1. O4SiSn(100) (space group #113), 6.8 Å thick layer: HSE06@PBE calculated min. direct gap 3.703 eV
2. 6H-zinc monosulfide: HSE06@PBE calculated min. direct gap 3.197 eV [experiment: band gap 3.84 eV (6H)]
3. ZrS2 (space group P21/c), (001) surface, 6.2 Å film: DFT-r2SCAN calculated min. direct gap 1.499 eV
4. AsBeLi(001) (space group #129), 18.2 Å thick layer: PBEsol+D3(BJ) calculated min. direct gap 1.086 eV
5. Na3As-type trisodium antimonide(0001), 14.2 Å thick layer: DFT-PBEsol calculated min. direct gap 0.542 eV [experiment: Na3Sb (hexagonal, P63/mmc): band gap 1.1 eV (n-type photocathode)]
6. CuPt-ordered AsGa2Sb(11-20) (space group #160), 8.5 Å thick layer: WC calculated min. direct gap 0.883 eV [experiment: bulk GaAs0.5Sb0.5 (alloy, F-43m): band gap 0.81 eV]
7. cesium hexabromoselenate(IV) (space group #225), (111) surface, 12.3 Å thick layer: DFT (LDA) calculated min. direct gap 1.872 eV
8. HfO6Sr2Zr(100) (space group #87), 8.7 Å thick layer: DFT-r2SCAN calculated min. direct gap 4.163 eV
9. AlN4Sc2Y(010) (space group #12), 8.0 Å thick layer: DFT-HSE06 calculated min. direct gap 1.795 eV
10. AlAuSe2 (space group #31): HSE06@PBE calculated min. direct gap 1.009 eV
11. AlAs4GaIn2(010) (space group #8), 10.5 Å thick layer: MS2 calculated min. direct gap 1.138 eV
12. LaYO3, (010) film, about 8 Å thick (on the ordered crystal's own axes), with Lu for the outermost La: HSE06@PBE calculated min. direct gap 4.372 eV